DFT results

Task: estimate the DFT-LDA result for Mg7SeSTe5 (Cm).
Answer: average volume per atom 29.6 Å³/atom

Task: estimate the GGA-PBE result for cubic SrHfO3 (Pm-3m).
Answer: calculated bandgap 3.73 eV
Experimentally, SrHfO3 (Pm-3m) has a band gap of 6.1 eV (cubic perovskite).

Q: What does PET-OMat-S (machine-learned potential) give for tetragonal KLaTi2O6 (I-42m) (+1% uniaxial strain along [001])?
A: The strain energy is 0.809 meV/atom and the uniaxial tensile stress (negative in compression) is 2.144 GPa.

Q: What does WC give for SrPt2As2 (P4/nmm) (-1.6% biaxial strain in the (100) plane)?
A: The N(E) within ~0.2 eV of EF is 0.536 states/eV per atom.